First-principles data

AgGaP2Se2S4 [P1] by PET-OMat-S+D3(BJ) (machine-learned potential) -> energy of formation -0.3 eV per atom
RbTaOIBr3 [P1] by r2SCAN+D3(BJ) -> mean distance from I to its nearest neighbour 2.751 Å
LaPdGe [P6_3/mmc] by HSE03+SOC -> density of states within about 0.2 eV of the Fermi level 0.856 states/eV per atom
LaPd2Pt2Ag [Imm2] by DFT (PBEsol) -> density of states within about 0.4 eV of the Fermi level 0.627 states/eV per atom
PtCuAg2 [P4mm] by DFT (r2SCAN) -> resistivity at 300 K 4 μΩ cm
MgYIr2Ga2 [P-3m1], -2% equibiaxial strain in (0001) by MACE-MPA-0 (machine-learned potential) -> energy relative to the unstrained cell 10.28 meV/atom, mean in-plane stress, positive in tension -4.570 GPa
Sc2TeS [P6_3/mmc] by DFT (r2SCAN) (remark: doubtful) -> resistivity from phonons at 300 K (in the basal plane) 30.63 μΩ cm, resistivity from phonons at 300 K (along c) 71.81 μΩ cm, electron-phonon coupling constant λ 0.113, electrons' mean free path at 300 K 12.93 nm
Al5As2Sb3 [I-4m2], ε_biax = +2% in the (001) plane, all other strains zero by DFT (r2SCAN) -> calculated smallest direct gap 1.111 eV
HfTiPt2W2 [Imm2] by PET-OMat-S (machine-learned potential) -> energy of formation -0.3 eV per atom
InAl2GaAs2Sb2 [Pm] by DFT (LDA) -> energy of mixing from InGa3As2Sb2 and InAl3As2Sb2 in the Pm structure 4.546 meV/atom
Li2AgBiBr6 [R3], +2% equibiaxial strain in (0001) by DFT (r2SCAN) -> lowest optical phonon at the zone centre (negative if imaginary) 37.35 cm⁻¹, mean electronic relative permittivity 4.340, long-wavelength refractive index (mean over directions) 2.083, birefringence (extraordinary less ordinary index) -0.014
LaLiBi2 [P4/nmm], lattice parameters set to LaPdBi2 values by vdW-DF-cx -> density of states within about 0.2 eV of the Fermi level 0.288 states/eV per atom
Sc3InO [Pm-3m] by DFT (LDA) -> density of states within about 0.2 eV of the Fermi level 0.665 states/eV per atom
hafnium monoboride [Cmcm], lattice parameters set to NbB values by DFT (PBEsol) -> density of states within about 0.2 eV of the Fermi level 0.593 states/eV per atom, mean Fermi velocity 4.213 10⁵ m/s, Drude plasma energy (mean over directions) 5.667 eV, resistivity times mean free path, ρλ (mean over directions) 8.038 10⁻¹⁶ Ω m²
magnesium tellurite molybdate [P312] by LDA+U (remark: doubtful) -> mean electron mass 4.33 electron masses
AlB4N5 [I-4m2], -0.75% equibiaxial strain in (001) by GFN1-xTB (tight binding) -> volume 7 Å³ per atom
InGaAl2P4 [P-4m2] by DFT (r2SCAN) -> elastic Debye temperature 440.5 K
Zr6CuIn [Pm-3] by vdW-DF-cx -> energy of formation -0.1 eV per atom
CrB-type zirconium monosilicide by rSCAN -> density of states within about 0.2 eV of the Fermi level 0.267 states/eV per atom, mean Fermi velocity 5.089 10⁵ m/s
TaZr2TiN4 [Cmmm] by DFT (PBEsol) -> density of states within about 0.2 eV of the Fermi level 0.399 states/eV per atom, shear modulus (Hill average) 172.3 GPa, Young's modulus (Hill average) 431.0 GPa, Poisson's ratio (Hill average) 0.251, longitudinal speed of sound in a polycrystal 7.627 km/s, transverse speed of sound in a polycrystal 4.397 km/s
InAl3As4 [I-42m] by DFT (LDA) -> calculated band gap 1.2 eV
Rb2TlPO4 [Imm2] by MACE-MPA-0 (machine-learned potential) -> volume 20 Å³ per atom
PdGa2 [Fm-3m] by DFT (LDA) -> volume 17 Å³ per atom
SnGe7Si4 [P1], +0.8% equibiaxial strain in (001) by hybrid DFT (HSE06) -> calculated smallest direct gap 0.773 eV